Simulation summary

1. Si0.68B0.2P0.12O1.96 glass: r2SCAN with HSE06's shift (remark: a learned potential made the glass) calculated Tauc band gap 8.03 eV, refractive index at a wavelength of 633 nm 1.466
2. amorphous In0.47Zn0.31Si0.16Sn0.06Ox: r2SCAN+rVV10 (remark: a learned potential made the glass) dens. 5.801 g/cc, E 104 GPa, average cation coordination number 4.98, average bond length d_avg 2.043 Å, ΔEf -1.95 eV per atom
3. La0.51Ta0.49O1.99 glass: r2SCAN with HSE06's shift (remark: a learned potential made the glass) calculated Tauc band gap 5.13 eV, refractive index at a wavelength of 633 nm 2.061
4. amorphous Ge21As13Se66: r2SCAN with HSE06's shift (remark: a learned potential made the glass) refractive index at a wavelength of 1550 nm 2.521
5. Si0.59Al0.24Sr0.17O1.71 glass: r2SCAN+rVV10 (remark: a learned potential made the glass) dens. 2.765 g/cc, E 71.1 GPa, average cation coordination number 4.53, average bond length d_avg 1.916 Å, ΔEf -3.10 eV per atom
6. Sn0.78In0.11Mg0.11Ox glass: r2SCAN with HSE06's shift (remark: a learned potential made the glass) refractive index at a wavelength of 633 nm 2.063
7. La0.53Al0.41Zr0.06O1.53 glass: r2SCAN with HSE06's shift (remark: a learned potential made the glass) calculated Tauc band gap 5.58 eV, refractive index at a wavelength of 633 nm 1.940
8. amorphous Ge26As24Ga6Se44: r2SCAN+D3 (remark: a learned potential made the glass) formation energy E_f -0.128 eV per atom
9. Ge0.4Se0.31Sb0.29 glass: r2SCAN with HSE06's shift (remark: a learned potential made the glass) refractive index at a wavelength of 1550 nm 4.629
10. non-crystalline Co0.37Fe0.33B0.2Ni0.1: r2SCAN (remark: a learned potential made the glass) dens. 7.912 g/cc, mean coordination number 12.1, average bond length d_avg 2.433 Å, ΔEf 0.00345 eV per atom
11. amorphous Ge37S63: r2SCAN with HSE06's shift (remark: a learned potential made the glass; this method failed a lab check: Tauc gap, between like materials) calculated Tauc band gap 2.31 eV
12. amorphous Ge28Ga9Se63: r2SCAN+D3 (remark: a learned potential made the glass) formation energy E_f -0.270 eV per atom
13. silicon aluminum calcium magnesium oxynitride glass (Si0.5Al0.3Ca0.1Mg0.1O1.004N0.43): r2SCAN+rVV10 (remark: a learned potential made the glass) dens. 2.830 g/cc, E 128 GPa, average cation coordination number 4.31, average bond length d_avg 1.861 Å, ΔEf -2.48 eV per atom
14. Hf0.63Si0.3Mg0.07O1.93 glass: r2SCAN+rVV10 (remark: a learned potential made the glass) dens. 6.905 g/cc, E 119 GPa, average cation coordination number 5.44, average bond length d_avg 1.990 Å, ΔEf -3.44 eV per atom
15. amorphous Hf78Zr22 oxynitride with 22% N: r2SCAN+rVV10 (remark: a learned potential made the glass) dens. 8.887 g/cc, E 149 GPa, average cation coordination number 6.22, average bond length d_avg 2.129 Å, ΔEf -3.24 eV per atom
16. amorphous ZrSiOxNy (Zr:Si = 67:33, O:N = 78:22): r2SCAN+rVV10 (remark: a learned potential made the glass) dens. 4.598 g/cc, E 124 GPa, average cation coordination number 5.45, average bond length d_avg 2.028 Å, ΔEf -2.94 eV per atom
17. amorphous Si56La29B15 oxide: r2SCAN+rVV10 (remark: a learned potential made the glass) dens. 3.791 g/cc, E 68.2 GPa, average cation coordination number 4.83, average bond length d_avg 2.008 Å, ΔEf -3.16 eV per atom
18. amorphous Al54Y24Si17B5 oxide: r2SCAN+rVV10 (remark: a learned potential made the glass) dens. 3.537 g/cc, E 115 GPa, average cation coordination number 4.81, average bond length d_avg 1.923 Å, ΔEf -3.30 eV per atom
19. Al0.64P0.27Si0.09O1.81 glass: r2SCAN (remark: a learned potential made the glass) static relative permittivity 5.55
20. Nb0.48Al0.37La0.08Si0.07O2.01 glass: r2SCAN (remark: a learned potential made the glass) static relative permittivity 15.6
21. germanium-selenium-sulfur glass (20 at.% Ge, 40 at.% Se and 40 at.% S): r2SCAN+rVV10 (remark: a learned potential made the glass) dens. 3.312 g/cc, E 11.9 GPa, mean coordination number 2.40, average bond length d_avg 2.277 Å, ΔEf -0.116 eV per atom
22. amorphous Ga18As6Te76: r2SCAN+rVV10 (remark: a learned potential made the glass) dens. 5.493 g/cc, E 21.3 GPa, mean coordination number 2.70, average bond length d_avg 2.715 Å, ΔEf -0.0717 eV per atom
23. Nb0.47Al0.4Ti0.13O2.04 glass: r2SCAN (remark: a learned potential made the glass) static relative permittivity 17.4
24. Al0.73Ta0.27O1.77 glass: r2SCAN (remark: a learned potential made the glass) static relative permittivity 11.0
25. Ta0.55Zr0.22Al0.15Si0.08O2.2 glass: r2SCAN+rVV10 (remark: a learned potential made the glass) dens. 6.313 g/cc, E 97.2 GPa, average cation coordination number 5.48, average bond length d_avg 1.968 Å, ΔEf -3.17 eV per atom
26. amorphous Sn51Zn32In17 oxide: r2SCAN+rVV10 (remark: a learned potential made the glass) dens. 6.356 g/cc, E 117 GPa, average cation coordination number 5.33, average bond length d_avg 2.062 Å, ΔEf -1.71 eV per atom
27. amorphous Si80Al20 oxynitride with 75% N: r2SCAN+rVV10 (remark: a learned potential made the glass) dens. 2.936 g/cc, E 210 GPa, average cation coordination number 4.02, average bond length d_avg 1.748 Å, ΔEf -1.54 eV per atom
28. amorphous Si77Y23 oxynitride with 66% N: r2SCAN (remark: a learned potential made the glass) static relative permittivity 10.5
29. Se0.41Ge0.23Sb0.18Si0.18 glass: r2SCAN+rVV10 (remark: a learned potential made the glass) dens. 4.394 g/cc, E 28.3 GPa, mean coordination number 3.02, average bond length d_avg 2.479 Å, ΔEf -0.132 eV per atom
30. B0.7P0.3O1.8 glass: r2SCAN+rVV10 (remark: a learned potential made the glass) dens. 2.237 g/cc, E 55.8 GPa, average cation coordination number 3.50, average bond length d_avg 1.438 Å, ΔEf -2.42 eV per atom
31. In0.71Si0.29O1.65 glass: r2SCAN+rVV10 (remark: a learned potential made the glass) dens. 5.512 g/cc, E 91.9 GPa, average cation coordination number 5.10, average bond length d_avg 2.034 Å, ΔEf -2.16 eV per atom
32. Ta0.65Al0.27Hf0.08O2.19 glass: r2SCAN+rVV10 (remark: a learned potential made the glass) dens. 6.783 g/cc, E 101 GPa, average cation coordination number 5.41, average bond length d_avg 1.937 Å, ΔEf -3.11 eV per atom